Computed values

the reaction CH2* → CH* + H* on Al-terminated Al3Ti(110) by r2SCAN+rVV10//rev-vdW-DF2 (remark: the same calculation in rev-vdW-DF2 missed its lab check) → E_TS − E_IS, with the adsorbed reactant as initial state 0.68 eV
Al7ScN8 (space group Cm, #8), point defect Mo(Al), ordered compound, not a random alloy, Wyckoff site 2a, 4 × N at d_avg = 1.91 Å by HSE06 → distance between Mo and its nearest neighbor N in the 0 charge state 2.03 Å, off-center displacement of Mo (charge state 0) 0.27 Å, distance between Mo and its nearest neighbor N in the -1 charge state 2.13 Å, off-center displacement of Mo (charge state -1) 0.21 Å, distance between Mo and its nearest neighbor N in the -2 charge state 2.07 Å, off-center displacement of Mo (charge state -2) 0.29 Å
a 3-atom Ti cluster on a free monolayer of MoS2, with one top S in 16 missing, lowest flat-lying form by r2SCAN+rVV10 (remark: the program warned about an electronic state; the flat form isn't level) → shortest Ti-Ti distance in the cluster 2.47 Å, minimum distance to surface S atoms 2.35 Å, cluster charge by Bader (QTAIM) partitioning 2.19 e, net spin magnetisation of the cluster by Hirshfeld partitioning 4.9 Bohr magnetons, cluster adhesion energy referenced to the unrelaxed gas-phase cluster in its supported shape (positive means bound) 8.18 eV
HfBr4 on Si0.5Ge0.5(100)-(2×1):H, one H on every dimer atom, non-dissociative adsorption, θ = 0.82 nm⁻² by r2SCAN+rVV10 (remark: one random arrangement of the alloy) → adsorbate net charge from Bader analysis -0.04 e, VL shift upon adsorption 0.45 eV
amorphous SiO2 with 1.4 free OH per nm², reaction Si* + Hacnac(g) → Si(acnac)* + H* (on O) (acnac = 4-iminopent-2-en-2-olate) at a top Si atom (originally bonded to 4 O), 1.45 nm² supercell by r2SCAN+rVV10 (remark: not checked against measurements; a state may be metastable; one patch of a glass that a learned potential made; the site is in a strained three-membered ring; the surface is metastable, as it has a lower form) → reaction energy of the ligand's uptake -2.02 eV
non-crystalline InGaZnO4 formed by cooling at 3 kelvin per picosecond, O atom (neighbours Ga at 1.88 Å (which has 4 O), Ga at 2.00 Å (3 O), Zn at 2.08 Å (4 O), Zn at 2.30 Å (4 O); 2.47 Å from the defect) at an O vacancy (charge 0; the missing O was bonded to 2 Ga and 2 Zn; nearest metals Ga at 1.5 Å, Zn at 1.8 Å, Zn at 1.9 Å, Ga at 2.4 Å and Zn at 3.5 Å) by LAK on r2SCAN geometries (remark: such values missed their lab check; a learned potential made the glass; the sign means little, as η is near 1) → ¹⁷O quadrupole coupling C_Q (eQV_zz/h) 1.83 MHz, quadrupolar asymmetry parameter η_Q 0.97
N in place of O at the 180° domain wall on (100) in polar orthorhombic (Pca21) HfO2, with the tetragonal pattern reversed and the polar layers in register, charge -1, defect at (0.25, 0.25, 0.25) of the non-polar parent's cell, 4-fold O site, one defect per 51 Å² of wall, wall moving with oxygen crossing the cation plane by r2SCAN on r2SCAN+rVV10 geometries (remark: not checked against measurements; uncorrected for its images' field, which can attract the wall) → ΔE‡ of the domain-wall step through the defect, easier direction 0.047 eV, E_a for the wall step through the defect, harder direction 0.183 eV, highest overall energy barrier for domain-wall motion past the defect in the easier direction 0.252 eV, E_a for domain-wall motion past the defect (overall, hard direction) 0.253 eV
silicon–carbon bond cleavage by the F⁻ ion in water for SiC or SiCO modeled as the cluster Si(OH)3-CH2CH2SiH3, 3 additional explicit water molecules, 1 M etchant, associative mechanism by LC-ωPBE-D3(BJ)/SMD//B3LYP-D4 (remark: this method missed its lab check; the change with temperature is unreliable) → log10 k (Eyring, per bond, k in s⁻¹, 80 °C, 1 M etchant) -15.7
the product complex of the gas-phase ligand exchange TiF4 + Al(C2H5)3 → Ti(C2H5)F3 + Al(C2H5)2F, singlet by ωB97X-D3(BJ) → Al-F bond distance (bond that forms during the reaction) 1.81 Å, Al-F MBO (bond formed on reaction) 0.58
gaseous Cu(NH2), name: amidocopper by ωB97X-D3(BJ) → R_Cu–N 1.831 Å
gas-phase reaction Si(nPr)F3 → SiHF3 + propene by r2SCAN-D4//PBE0-D3(BJ) (remark: not checked against measurements) → single-step enthalpy barrier at 298 K 309.2 kJ mol⁻¹
gaseous ReS2, name: rhenium disulfide by ωB97X-D3(BJ) → harmonic wavenumber of normal mode 1 of 3 in order of increasing frequency 126 cm⁻¹, harmonic wavenumber of normal mode 2 of 3 in order of increasing frequency 576 cm⁻¹, harmonic wavenumber of normal mode 3 of 3 in order of increasing frequency 580 cm⁻¹